{"compound": "displacement of 2 H₂O from aqueous [Ga(C₂H₈N₂)(H₂O)₄]³⁺ by one C₂H₈N₂ to form [Ga(C₂H₈N₂)₂(H₂O)₂]³⁺", "system": "ligand, in any protonation state: ethylenediamine", "method": "ωB97M-V/SMD//B3LYP-D4 with 12 explicit outer waters plus a DLPNO-CCSD(T) correction found without them", "remark": "the same calculation in ωB97M-V/SMD missed its lab check; the method's mean absolute error on like measurements is 2.3 log units; a structure keeps a stray imaginary mode", "log10 of the binding constant at 25 °C": 11.0}
{"compound": "reaction [Ni(H₂O)₆]²⁺ + NO₂⁻ ⇌ [Ni(NO₂)(H₂O)₄]⁺ + 2 H₂O in aqueous solution", "system": "ligand, in any protonation state: nitrite", "method": "ωB97M-V/C-PCM//B3LYP-D4 with no outer waters", "remark": "the same calculation in ωB97M-V/SMD missed its lab check", "log10 of the binding constant at 25 °C": 7.5}
{"compound": "the aqueous equilibrium [PdCl(H2O)3]⁺ + Cl⁻ ⇌ [PdCl2(H2O)2] + H2O", "method": "ωB97M-V/SMD//B3LYP-D4 with 12 explicit outer waters", "remark": "this method missed its lab check; the method's mean absolute error on like measurements is 1.8 log units", "log10 of the binding constant at 25 °C": 2.8, "standard Gibbs energy of reaction at 25 °C [kJ/mol]": -15.8}
{"compound": "complexation reaction [PtCl₂(H₂O)₂] + Cl⁻ ⇌ [PtCl₃(H₂O)]⁻ + H₂O in aqueous solution", "method": "r2SCAN-D4/SMD//B3LYP-D4 with no outer waters", "remark": "the same calculation in ωB97M-V/SMD missed its lab check; the method's mean absolute error on like measurements is 8.8 log units", "log10 of the binding constant at 25 °C": 11.8}
{"compound": "reaction [Fe(H₂O)₆]³⁺ + C₂H₄NO₂⁻ ⇌ [Fe(C₂H₅NO₂)(OH)(H₂O)₄]²⁺ + H₂O in aqueous solution", "system": "ligand, in any protonation state: glycinate", "method": "ωB97M-V/C-PCM//B3LYP-D4 with no outer waters", "remark": "the same calculation in ωB97M-V/SMD missed its lab check", "log10 of the binding constant at 25 °C": 36.0}
{"compound": "ligand substitution [Zn(H₂O)₆]²⁺ + C₃H₁₀N₂ ⇄ [Zn(C₃H₁₀N₂)(H₂O)₄]²⁺ + 2 H₂O in aqueous medium", "system": "ligand, in any protonation state: 1,3-diaminopropane", "method": "LC-ωPBE-D3(BJ)/SMD//B3LYP-D4 with no outer waters", "remark": "the same calculation in ωB97M-V/SMD missed its lab check; the method's mean absolute error on like measurements is 8.8 log units", "log10 of the binding constant at 25 °C": 13.2}
{"compound": "formation of [Al(C₆H₅O₃)(H₂O)₄]²⁺ and 2 H₂O from [Al(H₂O)₆]³⁺ and C₆H₅O₃⁻ in aqueous solution", "system": "ligand, in any protonation state: maltolate", "method": "LC-ωPBE-D3(BJ)/SMD//B3LYP-D4 with no outer waters", "remark": "the same calculation in ωB97M-V/SMD missed its lab check; the method's mean absolute error on like measurements is 8.8 log units", "log10 of the binding constant at 25 °C": 25.9}
{"compound": "conversion of [Hg(H₂O)₆]²⁺ to dissolved [Hg(C₃H₃O₄)(OH)(H₂O)₂] in water with uptake of one C₃H₂O₄²⁻ and loss of 3 H₂O", "system": "ligand, in any protonation state: malonate", "method": "ωB97M-V/SMD//B3LYP-D4 with 12 explicit outer waters plus a DLPNO-CCSD(T) correction found without them", "remark": "the same calculation in ωB97M-V/SMD missed its lab check; the method's mean absolute error on like measurements is 2.3 log units", "log10 of the binding constant at 25 °C": 8.8}
{"compound": "aqueous complexation equilibrium Cu(H₂O)₄⁺ + C₃H₁₀N₂ = Cu(C₃H₁₀N₂)(H₂O)⁺ + 3 H₂O", "system": "ligand, in any protonation state: 1,3-diaminopropane", "method": "ωB97M-V/SMD//B3LYP-D4 with 12 explicit outer waters plus a DLPNO-CCSD(T) correction found without them", "remark": "the same calculation in ωB97M-V/SMD missed its lab check; the method's mean absolute error on like measurements is 2.3 log units", "log10 of the binding constant at 25 °C": 9.7}
{"compound": "the aqueous equilibrium [Cu(H2O)6]²⁺ + H2PO2⁻ ⇌ [Cu(H2PO2)(H2O)5]⁺ + H2O", "system": "ligand, in any protonation state: hypophosphite", "method": "r2SCAN-D4/SMD//B3LYP-D4 with no outer waters", "remark": "the same calculation in ωB97M-V/SMD missed its lab check; the method's mean absolute error on like measurements is 8.8 log units", "log10 of the binding constant at 25 °C": 9.1}
{"compound": "the aqueous equilibrium [FeCl2(H2O)4] + Cl⁻ ⇌ [FeCl3(H2O)2]⁻ + 2 H2O", "method": "PBE0-D3(BJ)/SMD//B3LYP-D4 with no outer waters", "remark": "the same calculation in ωB97M-V/SMD missed its lab check; the method's mean absolute error on like measurements is 8.8 log units", "log10 of the binding constant at 25 °C": 8.4}
{"compound": "displacement of 2 H₂O from [Sn(H₂O)₅]²⁺ by Cl⁻ to yield [SnCl(H₂O)₃]⁺ in water", "method": "ωB97M-V/SMD//B3LYP-D4 with 12 explicit outer waters", "remark": "this method missed its lab check; the method's mean absolute error on like measurements is 1.8 log units", "log10 of the binding constant at 25 °C": -1.9, "standard Gibbs energy of reaction at 25 °C [kJ/mol]": 10.8}
{"compound": "the aqueous equilibrium [GaCl2(H2O)4]⁺ + Cl⁻ ⇌ [GaCl3(H2O)] + 3 H2O", "method": "PBE0-D3(BJ)/SMD//B3LYP-D4 with no outer waters", "remark": "the same calculation in ωB97M-V/SMD missed its lab check; the method's mean absolute error on like measurements is 8.8 log units", "log10 of the binding constant at 25 °C": 12.6}
{"compound": "binding of C₄H₅NO₄²⁻ to [Ru(H₂O)₆]³⁺ in water to give [Ru(C₄H₅NO₄)(H₂O)₃]⁺ and 3 H₂O", "system": "ligand, in any protonation state: L-aspartate", "method": "PBE0-D3(BJ)/SMD//B3LYP-D4 with 12 explicit outer waters", "remark": "the same calculation in ωB97M-V/SMD missed its lab check; the method's mean absolute error on like measurements is 2.2 log units", "log10 of the binding constant at 25 °C": 23.5}
{"compound": "displacement of one H₂O from aqueous [Ga(H₂O)₆]³⁺ by CO₃²⁻ to form [Ga(HCO₃)(OH)(H₂O)₄]⁺", "system": "ligand, in any protonation state: carbonate", "method": "r2SCAN-D4/SMD//B3LYP-D4 with 12 explicit outer waters", "remark": "the same calculation in ωB97M-V/SMD missed its lab check; the method's mean absolute error on like measurements is 1.9 log units", "log10 of the binding constant at 25 °C": 10.7}
{"compound": "the aqueous equilibrium [Ga(H2O)6]³⁺ + C2H3O3⁻ ⇌ [Ga(C2H3O3)(H2O)4]²⁺ + 2 H2O", "system": "ligand, in any protonation state: glycolate", "method": "ωB97M-V/SMD//B3LYP-D4 with 12 explicit outer waters plus a DLPNO-CCSD(T) correction found without them", "remark": "the same calculation in ωB97M-V/SMD missed its lab check; the method's mean absolute error on like measurements is 2.3 log units", "log10 of the binding constant at 25 °C": 9.9}
{"compound": "aqueous complex formation ([Ni(H₂O)₆]^2+ + NCS^- = [Ni(NCS)(H₂O)₅]^+ + H₂O)", "system": "ligand, in any protonation state: thiocyanate", "method": "ωB97M-V/SMD//B3LYP-D4 with no outer waters", "remark": "this method missed its lab check; the method's mean absolute error on like measurements is 8.1 log units", "log10 of the binding constant at 25 °C": 6.8, "standard Gibbs energy of reaction at 25 °C [kJ/mol]": -39.1}
{"compound": "displacement of 3 H₂O from [Pb(H₂O)₆]²⁺ by Cl⁻ to yield [PbCl(H₂O)₃]⁺ in water", "method": "PBE0-D3(BJ)/SMD//B3LYP-D4 with no outer waters", "remark": "the same calculation in ωB97M-V/SMD missed its lab check; the method's mean absolute error on like measurements is 8.8 log units", "log10 of the binding constant at 25 °C": 11.6}
{"compound": "the aqueous equilibrium [Au(H2O)2]⁺ + NH3 ⇌ [Au(NH3)(H2O)]⁺ + H2O", "method": "PBE0-D3(BJ)/SMD//B3LYP-D4 with 12 explicit outer waters", "remark": "the same calculation in ωB97M-V/SMD missed its lab check; the method's mean absolute error on like measurements is 2.2 log units", "log10 of the binding constant at 25 °C": 9.5}
{"compound": "reaction [Au(H₂O)₄]³⁺ + C₂H₂N₃⁻ ⇌ [Au(C₂H₃N₃)(OH)(H₂O)₂]²⁺ + H₂O in aqueous solution", "system": "ligand, in any protonation state: 1,2,4-triazole", "method": "PBE0-D3(BJ)/SMD//B3LYP-D4 with 12 explicit outer waters", "remark": "the same calculation in ωB97M-V/SMD missed its lab check; the method's mean absolute error on like measurements is 2.2 log units", "log10 of the binding constant at 25 °C": 20.4}
{"compound": "the aqueous equilibrium [ZrCl3(H2O)4]⁺ + Cl⁻ ⇌ [ZrCl4(H2O)2] + 2 H2O", "method": "ωB97M-V/SMD//B3LYP-D4 with 12 explicit outer waters", "remark": "this method missed its lab check; the method's mean absolute error on like measurements is 1.8 log units", "log10 of the binding constant at 25 °C": -6.5, "standard Gibbs energy of reaction at 25 °C [kJ/mol]": 37.3}
{"compound": "the aqueous equilibrium [Bi(NH3)2(H2O)6]³⁺ + NH3 ⇌ [Bi(NH3)3(H2O)3]³⁺ + 3 H2O", "method": "PBE0-D3(BJ)/SMD//B3LYP-D4 with 12 explicit outer waters", "remark": "the same calculation in ωB97M-V/SMD missed its lab check; the method's mean absolute error on like measurements is 2.2 log units", "log10 of the binding constant at 25 °C": 2.0}
{"compound": "formation of [In(CH₄N₂S)(H₂O)₅]³⁺ from [In(H₂O)₆]³⁺ and CH₄N₂S in water with loss of H₂O", "system": "ligand, in any protonation state: thiourea", "method": "PBE0-D3(BJ)/SMD//B3LYP-D4 with no outer waters", "remark": "the same calculation in ωB97M-V/SMD missed its lab check; the method's mean absolute error on like measurements is 8.8 log units", "log10 of the binding constant at 25 °C": 3.4}
{"compound": "[Ni(H₃SiO₄)(H₂O)₅]⁺(aq) + H₃SiO₄⁻(aq) ⇌ [Ni(H₃SiO₄)₂(H₂O)₄](aq) + H₂O", "system": "ligand, in any protonation state: silicate", "method": "r2SCAN-D4/SMD//B3LYP-D4 with no outer waters", "remark": "the same calculation in ωB97M-V/SMD missed its lab check; the method's mean absolute error on like measurements is 8.8 log units", "log10 of the binding constant at 25 °C": 8.2}
{"compound": "reaction of the [Cu(H₂O)₄]⁺ cation with the C₄H₅NO₄²⁻ dianion in water to produce [Cu(C₄H₅NO₄)(H₂O)]⁻ plus 3 H₂O", "system": "ligand, in any protonation state: L-aspartate", "method": "r2SCAN-D4/SMD//B3LYP-D4 with no outer waters", "remark": "the same calculation in ωB97M-V/SMD missed its lab check; the method's mean absolute error on like measurements is 8.8 log units", "log10 of the binding constant at 25 °C": 14.8}
{"compound": "binding of C₄H₄O₅²⁻ to [Ga(H₂O)₆]³⁺ in water to give [Ga(C₄H₄O₅)(H₂O)₃]⁺ and 3 H₂O", "system": "ligand, in any protonation state: L-malate", "method": "ωB97M-V/SMD//B3LYP-D4 with 12 explicit outer waters plus a DLPNO-CCSD(T) correction found without them", "remark": "the same calculation in ωB97M-V/SMD missed its lab check; the method's mean absolute error on like measurements is 2.3 log units", "log10 of the binding constant at 25 °C": 11.4}
{"compound": "displacement of one H₂O from aqueous [Ga(H₂O)₆]³⁺ by HPO₄²⁻ to form [Ga(H₂PO₄)(OH)(H₂O)₄]⁺", "system": "ligand, in any protonation state: phosphate", "method": "LC-ωPBE-D3(BJ)/SMD//B3LYP-D4 with no outer waters", "remark": "the same calculation in ωB97M-V/SMD missed its lab check; the method's mean absolute error on like measurements is 8.8 log units", "log10 of the binding constant at 25 °C": 24.4}
{"compound": "the aqueous equilibrium [Zn(H2O)6]²⁺ + C2H2O2S²⁻ ⇌ [Zn(C2H2O2S)(H2O)4] + 2 H2O", "system": "ligand, in any protonation state: thioglycolate", "method": "r2SCAN-D4/SMD//B3LYP-D4 with 12 explicit outer waters", "remark": "the same calculation in ωB97M-V/SMD missed its lab check; the method's mean absolute error on like measurements is 1.9 log units", "log10 of the binding constant at 25 °C": 10.2}
{"compound": "complexation reaction [GaF₃(H₂O)₃] + F⁻ ⇌ [GaF₄(H₂O)₂]⁻ + H₂O in aqueous solution", "method": "DLPNO-CCSD(T)/CBS//B3LYP-D4 plus ωB97M-V/SMD solvation with no outer waters", "remark": "the same calculation in ωB97M-V/SMD missed its lab check; the method's mean absolute error on like measurements is 9.5 log units", "log10 of the binding constant at 25 °C": 15.7}
{"compound": "formation of [Cu(CH₅N)(H₂O)₃]⁺ from [Cu(H₂O)₄]⁺ and CH₅N in aqueous solution with release of H₂O", "system": "ligand, in any protonation state: methylamine", "method": "PBE0-D3(BJ)/SMD//B3LYP-D4 with no outer waters", "remark": "the same calculation in ωB97M-V/SMD missed its lab check; the method's mean absolute error on like measurements is 8.8 log units", "log10 of the binding constant at 25 °C": 6.7}
{"compound": "the aqueous equilibrium [Cu(H2O)4]⁺ + C6H4NO2⁻ ⇌ [Cu(C6H4NO2)(H2O)] + 3 H2O", "system": "ligand, in any protonation state: picolinate", "method": "PBE0-D3(BJ)/SMD//B3LYP-D4 with no outer waters", "remark": "the same calculation in ωB97M-V/SMD missed its lab check; the method's mean absolute error on like measurements is 8.8 log units; a structure keeps a stray imaginary mode", "log10 of the binding constant at 25 °C": 12.6}
{"compound": "aqueous complex formation ([Ni(H₂O)₆]^2+ + C₂H₂N₃^- = [Ni(C₂H₂N₃)(H₂O)₅]^+ + H₂O)", "system": "ligand, in any protonation state: 1,2,3-triazole", "method": "ωB97M-V/C-PCM//B3LYP-D4 with no outer waters", "remark": "the same calculation in ωB97M-V/SMD missed its lab check", "log10 of the binding constant at 25 °C": 13.5}